ordered LiTaSe₁.₅S₀.₅ in #156, Cl dopant on a Se site (Cl_Se) (site 3 of 3), on 1 of 12 sublattice sites; r2SCAN meta-GGA; energy of substitution 1.39 eV
η2-AlCu, In dopant on a Cu site (In_Cu) (site 3 of 3), on 1 of 15 sublattice sites; DFT (PBEsol); energy of substitution 2.19 eV
Ruddlesden-Popper Ba2ZrO4 in I4/mmm, Ga substituting for Zr, 1 in 5; r2SCAN meta-GGA; energy of substitution 7.19 eV
Hf5FeSb2 in C2/c, Zn substituting for Fe, 1 in 4; DFT (PBEsol); energy of substitution 0.31 eV
Y3PtAl3Ge2 in P-62m, neutral Ge-on-Al antisite, 27-atom cell, from the pure elements; r2SCAN meta-GGA; formation energy 0.76 eV
Ti₄InGeN₂ in #187, (112̄0) face, 6.0 Å thick; r²SCAN+SOC; electron work function 3.63 eV
MnFe4 in R-3m, Cr substituting for Mn, 1 in 7; r2SCAN meta-GGA (remark: doubtful); DOS near EF (about ±0.4 eV) 0.740 states/eV per atom; spin polarization ratio near the Fermi energy -58.25 %; total magnetic moment per cell 91.79 μ_B; max. atomic spin moment ms 3.495 μ_B
Pt₅Pd₃ in #123, neutral Pd vacancy (V_Pd) (site 2 of 2), 32-atom host supercell, Pt-rich regime; SG4 (remark: doubtful: it includes the strain energy of another functional's geometry); formation energy 1.56 eV
BaCuBi in #194, Sn dopant on a Bi site (Sn_Bi), on 1 of 8 sublattice sites; optPBE-vdW; calculated energy of the lowest unoccupied state relative to the highest occupied state 0.000 eV
LiAuP₂ in #9, neutral P vacancy (V_P) (4-fold site), 32-atom cell, μi = μi(pure element); PET-MAD-S 1.6 (machine-learned potential); formation energy 1.79 eV
rubidium chloride in #160; CAM-B3LYP; calculated maximum bandgap in the neighbourhood of the Fermi energy 8.924 eV; calculated energy of the lowest unoccupied state relative to the highest occupied state 8.924 eV; vs experiment: RbCl (Fm-3m): band gap = 8.3 eV
Hf4GaC2Se in P-6m2; HSE06 hybrid DFT; DOS near EF (about ±0.4 eV) 0.192 states/eV per atom
Ta₃W₂Ru in #123, (110) face, 9.0 Å thick; optB88-vdW; calculated Eg 0.00 eV
Ta₃VW₂ in #123; PET-OMat-S (machine-learned potential); volume 16.7 Å3/atom
Be2Zn3S3Se2 in R3m, neutral Zn vacancy (next to 3 S and 1 Se), 70-atom cell; optB88-vdW (remark: doubtful: the moment doesn't fit the electron count, so bands are partly filled on this k-mesh); total magnetic moment per cell 1.001 μ_B; max. atomic spin moment ms 0.076 μ_B
HfInSe₂ in #160, (112̄0) face, 5.4 Å thick; r2SCAN meta-GGA; electron work function 4.17 eV
V₃Fe₂ in #123, (101) face, 11.2 Å thick; r2SCAN meta-GGA (remark: doubtful); surface energy per unit area 2.82 J/m^2
CaIrGaSn in Cmc21, (110) surface, 11.8 Å film; SCAN+rVV10 (remark: doubtful); DOS near EF (about ±0.2 eV) 0.419 states/eV per atom
ordered SrTe₀.₁S₀.₁Se₀.₈ in #65; MACE-MPA-0 (machine-learned potential); volume 31.6 Å3/atom
Zr₂AgZn₆ in #191, (112̄0) face, 7.6 Å thick; r2SCAN meta-GGA; surface energy per unit area 1.54 J/m^2
LaRuSn3 in I4mm, (100) surface, 9.5 Å film; r2SCAN meta-GGA; mean distance to the closest neighbouring atom 2.737 Å; geometric slab thickness excluding atomic radii 7.701 Å; minimum distance between any two atoms 2.551 Å
MgPbSe₂ in #160; r²SCAN+rVV10; enthalpy of formation -0.98 eV atom⁻¹
Mg₃AlSc₂Cd₂ in #71; LAK (remark: doubtful: it includes the strain energy of another functional's geometry); enthalpy of formation -0.17 eV atom⁻¹
NbW₃CN₃ in #187, Sb dopant on a W site (Sb_W), on 1 of 9 sublattice sites; HSE06 hybrid DFT; energy of substitution 4.64 eV
GaAl4As2Sb3 in R3m, P substituting for Sb (next to 3 Al and 1 Ga), 1 in 12; r2SCAN meta-GGA; a-axis length 4.198 Å; unit-cell edge length c 51.39 Å; average distance from the dopant site to its 4 nearest neighbors 2.418 Å; ΔV/V (per-atom volumes) -1.857 %
Sr₂InSn in #225, (110) face, 11.3 Å thick; vdW-DF-cx; electron work function 3.15 eV
ordered Si₀.₅Ge₀.₅ in #8, Mn dopant on a Si site (Mn_Si) (next to 3 Ge and 1 Si), on 1 of 18 sublattice sites; SevenNet-0 (machine-learned potential); energy of substitution 1.52 eV
Sc₃FeC₃ in #63, neutral Sc vacancy (V_Sc) (site 2 of 2), 28-atom cell, μi = μi(pure element); r2SCAN meta-GGA (remark: doubtful: it includes the strain energy of another functional's geometry); formation energy 5.12 eV
W₄Mo₂C₃ in #8; DFT (PBEsol); minimum optical phonon frequency ω_min at the Γ point (imaginary modes negative) 104.3 cm⁻¹
Ni₂Cu in #141, (101) face, 10.3 Å thick; DFT (PBEsol); net spin moment 0.35 Bohr magnetons per atom
KBaBi in P63/mmc, (10-10) surface, 10.5 Å film; PET-MAD-S 1.6 (machine-learned potential); surface energy per unit area 0.77 J/m^2
Pb₆SSeTe₄ in #1, neutral Pb antisite on the Te site (Pb_Te) (site 4 of 4), simulation box of 36 atoms; HSE06 hybrid DFT; calculated energy of the lowest unoccupied state relative to the highest occupied state 0.000 eV